First-principles data

bare NiSi(010), in the setting Pnma, whose b is the shortest axis, Cl atom (bonded to Si of the surface) of reacted MoCl5 (split into Cl4Mo (on Ni and Si) and Cl (on Si)), coverage 0.89 per nm² / r2SCAN ΔSCF on r2SCAN+rVV10 geometries (remark: its lab check passed, but had no case like this; the thin slab distorts; the surface is metastable, as it has a lower form; other products may be lower) / core-level Cl 2p3/2 binding energy (from the Fermi level, calibrated to one measured line): 198.46 eV
amorphous Al2O3 with a surface fluorine density of 7.2 nm⁻², Cl atom (bonded to Zr; one of 3 alike) of intact adsorbed ZrCl4, coverage 0.90 per nm² / PBEsol ΔSCF on r2SCAN+rVV10 geometries (remark: its lab check passed, but had no case like this; one small patch, and a learned potential made the glass; the surface is metastable, as it has a lower form; a bond of the surface opens) / core-level Cl 2p3/2 binding energy (from the vacuum level of the adsorbate-free surface, calibrated to one measured line): 204.88 eV
unpassivated silicon (100) in the p(2×2) tilted-dimer structure, Cl atom (bonded to Si of the surface; one of 2 alike) of reacted HfCl4 (split into Cl2Hf (on Si) and 2 × Cl (on Si)), coverage 0.85 per nm² / HSE06 ΔSCF on r2SCAN+rVV10 geometries (remark: its lab check passed, but had no case like this; other products may be lower) / core-level Cl 2p3/2 binding energy (from the vacuum level of the adsorbate-free surface, calibrated to one measured line): 203.85 eV
Mo(110)-(2×1) with 0.5 ML of O in threefold hollow sites, Cl atom (bonded to Ta; Cl-Ta 2.30 Å) of intact adsorbed TaCl5, coverage 0.89 per nm² / RPBE ΔSCF on r2SCAN+rVV10 geometries (remark: its lab check passed, but had no case like this; at best metastable, as a reacted form is lower; a charge-transfer final state, so the main line may lie higher) / core-level Cl 2p3/2 binding energy (from the Fermi level, calibrated to one measured line): 198.74 eV
clean (10-10) surface of β-Si3N4, Cl atom (bonded to Si of the surface) of reacted AlMe2Cl (split into CH3Al (on N), CH3 (on Si) and Cl (on Si)), coverage 0.76 per nm² / PBEsol ΔSCF on r2SCAN+rVV10 geometries (remark: its lab check passed, but had no case like this; other products may be lower) / core-level Cl 2p3/2 binding energy (from the vacuum level of the adsorbate-free surface, calibrated to one measured line): 205.63 eV
HfO2(001) (monoclinic, clean surface), Cl atom (in Cl3Ti; bonded to Ti) of reacted TiCl4 (split into Cl3Ti (on Hf and O) and Cl (on Hf)), coverage 0.95 per nm² / PBEsol ΔSCF on r2SCAN+rVV10 geometries (remark: its lab check passed, but had no case like this; the surface is metastable, as it has a lower form; other products may be lower) / core-level Cl 2p3/2 binding energy (from the vacuum level of the adsorbate-free surface, calibrated to one measured line): 204.40 eV
(101)-oriented α-cristobalite SiO2 with a single-silanol surface concentration of 4.9 × 10¹⁴ cm⁻², Cl atom (in Cl2HHf; bonded to Hf; one of 2 alike) of the adsorbed product of the step O-HfCl3* + H2 → O-HfHCl2* + HCl (earlier: HfCl4 binds at O-H and loses Cl as HCl), coverage 0.61 per nm² / r2SCAN ΔSCF on r2SCAN+rVV10 geometries (remark: its lab check passed, but had no case like this; the product may have lower forms) / core-level Cl 2p3/2 binding energy (from the vacuum level of the adsorbate-free surface, calibrated to one measured line): 204.61 eV
Ru(0001)-(2×2) with 0.25 ML of O in hcp sites, Cl atom (in Cl3MoO; bonded to Mo, and to Ru of the surface; one of 2 alike) of reacted MoOCl4 (split into Cl3MoO (on O and Ru) and Cl (on Ru)), coverage 0.99 per nm² / RPBE ΔSCF on r2SCAN+rVV10 geometries (remark: its lab check passed, but had no case like this; other products may be lower) / core-level Cl 2p3/2 binding energy (from the Fermi level, calibrated to one measured line): 198.35 eV
clean CoSi2(111) with the surface stacking sequence Si/Co/Si, Cl atom (bonded to Al, and to Si of the surface; one of 2 alike) of intact adsorbed AlCl3, coverage 0.91 per nm² / PBEsol ΔSCF on r2SCAN+rVV10 geometries (remark: its lab check passed, but had no case like this) / core-level Cl 2p3/2 binding energy (from the Fermi level, calibrated to one measured line): 199.06 eV
0.25 ML O(fcc)/Ir(111)-(2×2), Cl atom (bonded to Cl, and to Ir of the surface) of intact adsorbed Cl2, coverage 0.98 per nm² / RPBE ΔSCF on r2SCAN+rVV10 geometries (remark: at best metastable, as a reacted form is lower) / core-level Cl 2p3/2 binding energy (from the Fermi level, calibrated to one measured line): 198.33 eV
bare RuAl(110), Cl atom (bonded to Sn, and to Ru of the surface; Cl-Sn 2.78 Å, Cl-surface Ru 2.40 Å) of intact adsorbed SnCl4, coverage 1.00 per nm² / PBEsol ΔSCF on r2SCAN+rVV10 geometries (remark: its lab check passed, but had no case like this; partly dissociated, with a bond stretched by over 18%; at best metastable, as a reacted form is lower) / core-level Cl 2p3/2 binding energy (from the Fermi level, calibrated to one measured line): 197.73 eV
hydroxylated wurtzite ZnO(0001), with 5.6 bridging OH per nm², Cl atom (in Cl3Hf; bonded to Hf, and to Zn of the surface; one of 2 alike) of the adsorbed product of the step O-H* + HfCl4 → O-HfCl3* + HCl, coverage 0.92 per nm² / PBEsol ΔSCF on r2SCAN+rVV10 geometries (remark: its lab check passed, but had no case like this; the slab has an unscreened polarization field; the slab's own field lowers the top's lines by roughly 0.2 eV against the substrate's; the product may have lower forms) / core-level Cl 2p3/2 binding energy (from the vacuum level of the adsorbate-free surface, calibrated to one measured line): 201.99 eV
bare W(110), Cl atom (bonded to B, and to W of the surface; one of 3 alike) of intact adsorbed BCl3, coverage 0.88 per nm² / r2SCAN ΔSCF on r2SCAN+rVV10 geometries (remark: its lab check passed, but had no case like this; at best metastable, as a reacted form is lower) / core-level Cl 2p3/2 binding energy (from the Fermi level, calibrated to one measured line): 199.70 eV
adsorbate-free Rh(111), Cl atom (bonded to Si) of intact adsorbed SiCl2, coverage 1.01 per nm² / RPBE ΔSCF on r2SCAN+rVV10 geometries (remark: its lab check passed, but had no case like this; at best metastable, as a reacted form is lower) / core-level Cl 2p3/2 binding energy (from the Fermi level, calibrated to one measured line): 198.85 eV
adsorbate-free Co(0001), Cl atom (bonded to 3 Co of the surface) of reacted AlMe2Cl (split into CH3Al (on Co), CH3 (on Co) and Cl (on Co)), coverage 1.19 per nm² / r2SCAN ΔSCF on r2SCAN+rVV10 geometries (remark: its lab check passed, but had no case like this; other products may be lower) / core-level Cl 2p3/2 binding energy (from the Fermi level, calibrated to one measured line): 198.72 eV